First-principles data

Ir(CH2CHCH2)(CO)3 adsorbed on Ir(211) precovered with 7.7 O per nm², 1.82 nm² cell; rev-vdW-DF2 (remark: this method missed its lab check on clean surfaces; an adsorbed state may be short-lived; it may split as it lands); surface binding energy of the adsorbate, Eb (negative if bound): -2.26 eV; change in adsorption energy relative to the clean surface (positive = weaker binding): 1.72 eV
EtOH adsorbed on Si(111), with one F on each top Si atom, intact molecule, surface coverage 0.87 nm^-2; rev-vdW-DF2//r²SCAN+rVV10 (remark: not checked against measurements; an idealized termination); adsorption energy, negative when adsorption is favourable: -0.33 eV
C2H6 adsorbed on hydroxylated rutile SnO2(110), with 4.7 terminal OH and 4.7 bridging OH per nm², coverage 0.78 per nm², intact; ωB97M-V//r²SCAN+rVV10 (remark: not checked against measurements; depends on the slab's thickness); adsorption energy, negative when adsorption is favourable: -0.27 eV
AlI3 adsorbed on Al/Cu-terminated η2-CuAl(001) (axes b < c < a); optB88-vdW//rev-vdW-DF2 (remark: the same calculation in rev-vdW-DF2 missed its lab check); surface binding energy of the adsorbate, Eb (negative if bound): -2.61 eV; formation energy referenced to solid Al and gas-phase HI and H₂: -5.56 eV
SiMe3(NMe2) adsorbed on α-cristobalite SiO2(101) with 4.9 Cl per nm², coverage 0.61 per nm², intact; rev-vdW-DF2//r²SCAN+rVV10 (remark: not checked against measurements); adsorption energy, negative when adsorption is favourable: -0.38 eV
HCl adsorbed on an IrSi(011) slab (axes b < a < c), Si-terminated and precovered with 10.2 P per nm², simulation cell of 1.57 nm² in the surface plane; RPBE//rev-vdW-DF2 (remark: the same calculation in rev-vdW-DF2 missed its lab check on clean surfaces); surface binding energy of the adsorbate, Eb (negative if bound): 0.05 eV; change in adsorption energy relative to the clean surface (positive = weaker binding): 0.06 eV
HCl adsorbed on Si-terminated PtSi(011) (axes b < a < c) precovered with 10.1 Si per nm², 1.58 nm² cell; r²SCAN+rVV10//rev-vdW-DF2 (remark: the same calculation in rev-vdW-DF2 missed its lab check on clean surfaces); surface binding energy of the adsorbate, Eb (negative if bound): -0.35 eV; change in adsorption energy relative to the clean surface (positive = weaker binding): -0.09 eV
C₂H₆(ads) on NiAl(100) with Al termination; rev-vdW-DF2 (remark: this method missed its lab check); surface binding energy of the adsorbate, Eb (negative if bound): -0.18 eV; formation energy ΔEf with respect to gaseous CH₄ and H₂: 0.53 eV
hydroxylated β-Ga₂O₃(010) (5.8 terminal + 5.8 bridging OH per nm²) with adsorbed NO, intact molecule, surface coverage 0.73 nm^-2; rev-vdW-DF2//r²SCAN+rVV10 (remark: not checked against measurements); adsorption energy, negative when adsorption is favourable: -0.28 eV
Co(Me-amd)2 adsorbed on Co/Si-terminated CoSi(100) precovered with 2.6 N(CH3)2 per nm², 1.56 nm² cell, Me-amd: N,N'-dimethylacetamidinate; rev-vdW-DF2 (remark: this method missed its lab check on clean surfaces); surface binding energy of the adsorbate, Eb (negative if bound): -2.72 eV; change in adsorption energy relative to the clean surface (positive = weaker binding): 2.14 eV
H2 adsorbed on Mo(110) precovered with 1.7 PhMe per nm², simulation cell of 1.75 nm² in the surface plane; RPBE//rev-vdW-DF2 (remark: the same calculation in rev-vdW-DF2 missed its lab check on clean surfaces; the search may have missed a lower arrangement of the layer); surface binding energy of the adsorbate, Eb (negative if bound): -0.13 eV
NiCl2 adsorbed on Si-terminated NiSi2(111) precovered with 8.7 Cl per nm², 1.15 nm² cell; optB88-vdW//rev-vdW-DF2 (remark: the same calculation in rev-vdW-DF2 missed its lab check on clean surfaces; the surface itself rearranges); surface binding energy of the adsorbate, Eb (negative if bound): -0.82 eV
RuO4 adsorbed on bare CoSi2(111), ending in a Si-Co-Si trilayer, coverage 0.91 per nm², intact; vdW-DF2 (remark: not checked against measurements; may include a relaxation of the slab itself; partly dissociated, with a bond stretched by over 18%; at best metastable, as a reacted form is lower in r2SCAN+rVV10; a bond of the surface opens); adsorption energy, negative when adsorption is favourable: -5.95 eV
CF₄ adsorbate on a bare m-HfO₂(001) slab, intact molecule, surface coverage 0.95 nm^-2; RPBE-D3//r²SCAN+rVV10 (remark: not checked against measurements; the surface is metastable, as it has a lower form); adsorption energy, negative when adsorption is favourable: -0.05 eV
atomic F adsorbed on Si-terminated MnP-type RhSi(011) (axes b < a < c) precovered with 7.6 F per nm², simulation cell of 1.58 nm² in the surface plane; optB88-vdW//rev-vdW-DF2 (remark: the same calculation in rev-vdW-DF2 missed its lab check on clean surfaces; the surface itself rearranges; the layer rearranges into a higher form than its reference, and a lower one may exist; an adsorbed state may be short-lived; the search may have missed a lower arrangement of the layer); surface binding energy of the adsorbate, Eb (negative if bound): -5.06 eV; change in adsorption energy relative to the clean surface (positive = weaker binding): 0.43 eV
SiH₃Cl on Si-terminated TaSi₂(101̄2) with 7.9 Br atoms per nm² preadsorbed, simulation cell of 1.53 nm² in the surface plane; rev-vdW-DF2 (remark: this method missed its lab check on clean surfaces; the surface itself rearranges; an adsorbed state may be short-lived; the layer has a lower arrangement that the search missed; may include a further rebuilding of the surface); surface binding energy of the adsorbate, Eb (negative if bound): -0.26 eV
AsH3 adsorbed on chlorinated rutile TiO2(110), with 2.6 terminal Cl and 2.6 bridging Cl per nm², coverage 0.87 per nm², intact; rev-vdW-DF2//r²SCAN+rVV10 (remark: not checked against measurements; depends on the slab's thickness); adsorption energy, negative when adsorption is favourable: -0.68 eV
NH₃ adsorbed on the Ru(101̄5) surface with 1.8 preadsorbed acetylacetonate ligands per nm², 1.69 nm² cell, acac: acetylacetonate; optB88-vdW//rev-vdW-DF2 (remark: the same calculation in rev-vdW-DF2 missed its lab check on clean surfaces); surface binding energy of the adsorbate, Eb (negative if bound): -1.59 eV
Sc(MeCp)3 adsorbed on Al/Sc-terminated Al3Sc(111) precovered with 2.5 CH3CH(CH2)CH3 per nm², simulation cell of 2.03 nm² in the surface plane; RPBE//rev-vdW-DF2 (remark: the same calculation in rev-vdW-DF2 missed its lab check on clean surfaces); surface binding energy of the adsorbate, Eb (negative if bound): 0.61 eV; change in adsorption energy relative to the clean surface (positive = weaker binding): 0.74 eV
MoOBr on Si-terminated Mo₃Si(110) with 11.8 O atoms per nm² preadsorbed, simulation cell of 1.35 nm² in the surface plane; r²SCAN+rVV10//rev-vdW-DF2 (remark: the same calculation in rev-vdW-DF2 missed its lab check on clean surfaces; the surface itself rearranges; the layer rearranges into a higher form than its reference, and a lower one may exist; the layer has a lower arrangement that the search missed); surface binding energy of the adsorbate, Eb (negative if bound): -4.85 eV; change in adsorption energy relative to the clean surface (positive = weaker binding): 0.31 eV
RhCl(PF₃)₂ on Al-precovered Rh(211) (5.6 Al/nm²), simulation cell of 1.78 nm² in the surface plane; optB88-vdW//rev-vdW-DF2 (remark: the same calculation in rev-vdW-DF2 missed its lab check on clean surfaces; an adsorbed state may be short-lived; it may split as it lands); surface binding energy of the adsorbate, Eb (negative if bound): -3.91 eV
EtSH adsorbed on GaAs(110), with one OH on each top Ga and one H on each top As, coverage 0.74 per nm², intact; r²SCAN+rVV10 (remark: not checked against measurements; the surface is metastable, as it has a lower form; at best metastable, as a reacted form is lower in r2SCAN+rVV10); adsorption energy, negative when adsorption is favourable: -0.56 eV
CH2CCH2 adsorbed on Ni-terminated δ-Ni2Si(100) (axes b < a < c) precovered with 1.9 Cl per nm², 1.05 nm² cell; RPBE//rev-vdW-DF2 (remark: the same calculation in rev-vdW-DF2 missed its lab check on clean surfaces; the layer rearranges into a higher form than its reference, and a lower one may exist); surface binding energy of the adsorbate, Eb (negative if bound): -0.56 eV; change in adsorption energy relative to the clean surface (positive = weaker binding): 0.32 eV
tris(dimethylamido)(cyclopentadienyl)hafnium on pristine nickel (111), intact molecule, surface coverage 1.20 nm^-2; vdW-DF2 (remark: the same calculation in r2SCAN+rVV10 missed its lab check; partly dissociated, with a bond stretched by over 18%); adsorption energy, negative when adsorption is favourable: -0.86 eV